Simulation summary

compound	space group	case	theory	remark	result
cubic Cu	Fm-3m, No. 225	Mo_Cu-O_i pair, supercell of 108 sites, pair distance 1.91 Å, 4 shared host neighbours, O with 5 neighbouring Cu	RPBE on rescaled r2SCAN geometries	not checked against measurements	binding energy (positive for attraction) 0.728 eV
gas-phase reaction Cd(OEt)2 → Cd(OH)(OEt) + C2H4	-	-	r2SCAN-D4//PBE0-D3(BJ)	not checked against measurements	ΔH_rxn at 298 K 60.3 kJ mol⁻¹
a-HfO2 with a surface OH coverage of 6.7 per nm²	-	(cyclopentadienyl)tris(dimethylamido)hafnium adsorbed on a full inhibitor layer of butylamine (bound by BuNH2 + OH* → C4H10N* + H2O; 4.2 per nm²), 1.19 nm² supercell	r2SCAN+rVV10	one patch of a glass that a learned potential made	shortest distance from the molecule's Hf to an inhibitor's H 3.31 Å; height of the precursor Hf atom above the topmost heavy atom of the undisturbed layer 1.7 Å; net charge of the adsorbed molecule by Bader charge analysis 0.01 e
Al[N(CH3)2]3 adsorbed on Al3Ti(110) terminated by a layer of Al atoms	-	-	optB88-vdW//rev-vdW-DF2	the same calculation in rev-vdW-DF2 missed its lab check	adsorption energy ΔE_ads (exothermic negative) -2.70 eV; formation energy (reference phases: Al(s), CH4(g), NH3(g), H2(g)) 1.92 eV
the gas-phase dissociative electron attachment e⁻ + Ni(MeCp) → Ni + MeCp⁻	-	-	ωB97M-V//ωB97X-D3(BJ)	not checked against measurements	0 K thermochemical limit for the reaction 1.19 eV
isolated F⁰–Mn⁰ atom pair	-	head-on approach along the lowest potential curve found, at the stated c.m. energy	scalar-relativistic LDA	not checked against measurements	distance of closest approach at 1000 eV 0.3888 Å; distance of closest approach at 3000 eV 0.2421 Å
tetragonal (P42/nmc) HfO2 with Be on 9.38% of the cation sites and compensating vacancies on 4.69% of the O sites	-	stress-free, one quasi-random Hf29Be3O61 cell	r2SCAN+rVV10	the tetragonal cell is distorted, and is tetragonal only on average	Be effective coordination number 3.5; mean bond length around Be 1.605 Å; Hf effective coordination number 6.4; mean bond length around Hf 2.121 Å; O effective coordination number 3.0; mean bond length around O 2.053 Å
amorphous In-Zn oxide (In:Zn = 2:1)	-	O atom (bonded to 3 In and 1 Zn at 2.08 to 2.19 Å), defect-free, quenched sample 1	r²SCAN	such values missed their lab check; a learned potential made the glass	C_Q(¹⁷O) 1.50 MHz; EFG tensor asymmetry 0.65
tetragonal Cs2In3	I4/mmm, No. 139	at the r2SCAN equilibrium geometry	PBEsol + Boltzmann transport with a constant mean free path	not checked against measurements; its Fermi surface is small, so slight doping could change this greatly; it has a gap, or nearly one, in some functional, so may be no metal	transverse orbital magnetoresistance Δρ/ρ at Bλ = 100 T nm (averaged over three axes) 8.0 %; transverse orbital magnetoresistance Δρ/ρ at Bλ = 1000 T nm (averaged over three axes) 270 %; three-axis-averaged longitudinal orbital magnetoresistance at Bλ = 100 T·nm 5.5 %; three-axis-averaged longitudinal orbital magnetoresistance at Bλ = 1000 T·nm 62 %
a-InGaZnO (In:Ga:Zn = 1:3:6) with one O atom replaced by Cl	-	host O site (original neighbors: Ga 1.83 Å, Zn 2.04 Å, In 2.13 Å), Fermi level: CBM, references: 1/2 Cl2, 1/2 O2	HSE	a learned potential made the glass; not checked against measurements; one site in one model	E^f (q = +1) 1.37 eV; E^f (q = -1) 2.40 eV
homogeneous gas-phase silylation step Al(C2H5)3 + SiH4 → Al(C2H5)2(SiH3) + C2H6	-	-	PBE0-D3(BJ)//ωB97X-D3(BJ)	not checked against measurements	ΔrH(298 K) -23.5 kJ mol⁻¹
gas-phase ion-pair formation e⁻ + SiPhCl3 → SiPhCl2⁺ + Cl⁻ + e⁻	-	-	r2SCAN-D4//ωB97X-D3(BJ)	not checked against measurements	0 K thermochemical limit for the reaction 7.89 eV
gaseous BCl(NMe3)	-	name: chloro(trimethylamine)boron	ωB97M-V//ωB97X-D3(BJ)	-	ΔE for cation relaxation from the neutral equilibrium structure -0.78 eV
Al2O3 on the cation-terminated (001) face of In0.5Ga0.5As	-	As atom (bonded to 2 Ga at 2.48 Å and 2 In at 2.62 to 2.63 Å; 7.9 Å into the In0.5Ga0.5As from the interface) in a stack	PBEsol ΔSCF on HSE06 geometries	atoms' shifts narrowly missed their lab check; one small model of the interface; the alloy is an ordered stand-in	ΔEB(As 3d) referenced to the average line position inside the In0.5Ga0.5As 0.01 eV; initial-state component of the arsenic 3d chemical shift from the mean peak position inside the In0.5Ga0.5As 0.01 eV; ΔBE(As 3d) from final-state screening (vs. In0.5Ga0.5As interior average) 0.00 eV
elementary step Al(CH3)2Cl* + * → Al(CH3)Cl* + CH3* on Al-terminated Al3Ta(110)	-	-	r2SCAN+rVV10//rev-vdW-DF2	this method puts whole depositions too far uphill	ΔE_rxn (species adsorbed separately) 0.37 eV
H/Co(0001) (θ = 1 ML, fcc hollows)	-	reaction BuSH → SH* + C4H9* (BuSH = butanethiol), 0.84 nm² supercell	rev-vdW-DF2//r2SCAN+rVV10	not checked against measurements	final-state energy with products adsorbed, relative to reactants at infinite separation 1.10 eV
orthorhombic PbZrO3	-	P_Zr defect	HSE	this method missed its lab check	upper limit of the stable charge-state range 1 e; q_min (lowest stable charge state) -1 e
gas-phase reaction Mo(MeCp)(CO)2(NO) + C6H5OH → Mo(OC6H5)(CO)2(NO) + MeCpH	-	second reactant: a molecular model of a phenolic hydroxyl; surface modeled: an oxidised carbon mask, or a resist; MeCpH: 1-methylcyclopentadiene	ωB97X-D3(BJ)	the new group bends back onto the metal, which a surface may not allow	Mo-O distance (new bond, first product) 2.05 Å; Mayer bond order of the first product's new molybdenum–oxygen bond 0.59; Mo Hirshfeld charge (first product) 0.46 e
hydroxyl-covered monoclinic ZrO2(-111) with a bridging OH density of 4.5 × 10¹⁴ cm⁻²	-	surface Zr atom (bonded to 6 O, and to O of the adsorbate; 1.6 Å below the adsorbate-free surface's top heavy atom; one of 2 alike) beside intact adsorbed HCOOH, 0.75 nm⁻² coverage	PBEsol ΔSCF on r2SCAN+rVV10 geometries	its lab check passed, but had no case like this; at best metastable, as a reacted form is lower; a bond of the surface opens; less sure for a transition metal in a compound	Zr 3d5/2 chemical shift referenced to the substrate's own Zr 3d5/2 line 0.20 eV
Pd substituting for Ta in amorphous Ta50Si20N30	-	site-averaged	PBEsol on r2SCAN geometries	not checked against measurements; a learned potential made the glass; sites were chosen for an easy hop of the host's atom	binding energy to a neighboring Ta vacancy (positive = attractive) 0.11 eV; vacancy exchange barrier with a neighboring Ta vacancy 0.60 eV; difference in vacancy-mediated diffusion activation energy from Ta self-diffusion, taken as barrier difference less vacancy binding energy -1.24 eV
diamond cubic Si	Fd-3m	interstitial Ru, in its lowest form at each charge	HSE	a charge isn't stable at this strain	(0/-1) transition level above the valence band maximum under -2% biaxial (001) in-plane strain, for the lowest-energy orientation 0.970 eV; (0/-1) transition level above the valence band maximum under +2% biaxial (001) in-plane strain, for the lowest-energy orientation 0.977 eV; ε(0/-1) − E_VBM for the lowest-energy orientation under [110] uniaxial stress at -1% strain 1.030 eV; ε(0/-1) − E_VBM for the lowest-energy orientation under [110] uniaxial stress at +1% strain 1.095 eV
β-phase Si3N4(0001) covered by 6.0 OH and 6.0 NH per nm²	-	reaction aniline → NHPh* + H* (by N-H scission, opening one of the surface's Si-N bonds), 1.50 nm² supercell	HSE06-D3(BJ)//r2SCAN+rVV10	r2SCAN+rVV10 missed its lab check on barriers; the slab has a lower form	energy barrier with respect to the adsorbed state 2.79 eV; ETS relative to the separated reactants 1.96 eV
Ru atom dissolved interstitially in amorphous Zn2SiO4	-	charge 0 e, most stable site in each amorphous cell, cell-averaged	HSE06 on r2SCAN geometries	not checked against measurements; a learned potential made the glass	solution energy relative to a free Ru atom -2.50 eV
amorphous InGaZnO4 of low density (5.53 g/cm³)	-	O atom (bonded to 2 Ga and 1 Zn; 3.16 Å from the defect) at an O vacancy (charge +2; the missing O was bonded to 1 In, 1 Ga and 2 Zn; nearest metals Ga at 2.4 Å, In at 2.5 Å, Zn at 2.5 Å, Zn at 2.8 Å and Ga at 3.2 Å)	r²SCAN	such values missed their lab check; a learned potential made the glass	C_Q(¹⁷O) 5.46 MHz; EFG tensor asymmetry 0.62
AlN(10-10) with NH2 and H coadsorbed one per site on all first-layer Al and N atoms respectively	-	band of the symmetric Si-C stretch of CH3 bonded to Si (mixed with the wag of NH2 bonded to Al; one mode per cell) at the reacting site after the step N-H* + SiMe3(NMe2) → N-SiMe3* + HNMe2, cell area 0.9 nm²	r2SCAN+rVV10	the product may have lower forms	mean bond distance of the stretching bonds 1.879 Å; bond-parallel Cartesian force constant k∥ between the two bonded atoms 14.0 eV/Å²
interstitial O at the coincidence interface of B20 CoSi(001) with two sheets of graphene	-	most stable interstitial site, one solute atom per 0.77 nm², matched at 4:15 surface cells, rotated by 15°, graphene strained by 0.8% and -3%	r2SCAN+rVV10	not checked against measurements; an idealized interface, with no sites tried inside the graphene; may not be fully relaxed; the host has moments that may be an artifact; the interface was relaxed in a higher electronic state	ΔE_seg (bulk interstitial reference in CoSi, negative = segregation favored) -3.77 eV
reaction Al(C2H5)2(acac)* → Al(C2H5)(acac)* + C2H5* on Al-terminated θ-CuAl2(001)	-	acac: acetylacetonate	r2SCAN+rVV10//rev-vdW-DF2	the same calculation in rev-vdW-DF2 missed its lab check	Ea from the adsorbed reactant 0.45 eV; transition-state energy relative to the gas-phase reactant -1.59 eV
Si0.5Ge0.5(100)-(2×1), with one H on each dimer atom	-	etch step (*Ge)2(*SiH)GeH + NF2(g) → (*Ge)2(*SiH)Ge• + NHF2(g) (NF2• taking H), 1.22 nm² cell	transition-state theory on r2SCAN+rVV10	this method missed its lab check on barriers; one random arrangement of the alloy; semilocal DFT tends to lower or remove radicals' barriers	log10 of the forward rate per vacant site (s⁻¹) from the gas at a reactant partial pressure of 1 Torr and 25 °C 0.3; log10 of the forward rate per vacant site (s⁻¹) from the gas at a reactant partial pressure of 1 Torr and 250 °C 1.3; log10 of the forward rate per vacant site (s⁻¹) from the gas at a reactant partial pressure of 1 Torr and 600 °C 2.0; log10 of the elementary-step rate constant in s⁻¹ from the adsorbed state at T = 25 °C 8.4
the reaction TiH(NH)F* → TiH(NH)* + F* on N/Ti-terminated TiN(100)	-	-	harmonic transition-state theory on rev-vdW-DF2	this method missed its lab check on barriers	lg(k_fwd/s⁻¹) at 200 °C -6.8; lg(k_fwd/s⁻¹) at 300 °C -3.4; lg(k_fwd/s⁻¹) at 400 °C -1.0; log10 kb (s⁻¹ per site, unit coverages) at 300 °C 7.2
an isolated pair of neutral C and Ar atoms	-	lowest electronic state found, relative to the separate atoms	scalar-relativistic PBE0	not checked against measurements	interaction potential at an internuclear distance of 0.1 Å 8153.9 eV; interaction potential at an internuclear distance of 0.125 Å 5740.8 eV; interaction potential at an internuclear distance of 0.15 Å 4258.2 eV; interaction potential at an internuclear distance of 0.2 Å 2573.1 eV; interaction potential at an internuclear distance of 0.25 Å 1655.5 eV; interaction potential at an internuclear distance of 0.3 Å 1106.3 eV
amorphous multicomponent oxide with In, Ga and Zn cations in a mole ratio of 4:1:1	-	In atom (neighbours O at 2.13, 2.15, 2.17 and 2.24 Å; H at 1.77 Å; nearest metal In at 3.08 Å; 1.77 Å from the defect) at interstitial H (charge -1; as H on metal; nearest metals In at 1.8 Å, In at 2.5 Å, In at 2.9 Å, Zn at 3.3 Å and Zn at 3.5 Å)	r²SCAN	not checked against measurements; a learned potential made the glass; usually not the lowest form at this charge; includes a lasting rearrangement of the glass; without the cell's charged background, about 0.2 eV higher per unit of positive charge; with the core hole its sign may differ	In 1s binding energy shift without final-state effects, relative to the In average in the defect-free film -0.02 eV; defect-induced initial-state shift in the In 1s binding energy of the same atom -0.17 eV
amorphous SiO2 with 4.1 OH per nm²	-	reaction O-H* + Hf(NEtMe)4 → O-Hf(NEtMe)3* + HNEtMe (Hf(NEtMe)4 = tetrakis(ethylmethylamido)hafnium) at a full inhibitor layer of trimethoxy(propyl)silane (bound by Si(nPr)(OMe)3 + H* → SiC5H13O2* + CH4O; 2.8 per nm²), less one molecule per cell,, 1.45 nm² cell	optB88-vdW//r2SCAN+rVV10	not checked against measurements; crowded by its periodic images; from a constrained structure, not a true saddle; one patch of a glass that a learned potential made; the slab has a lower form	energy barrier with respect to the adsorbed state 0.17 eV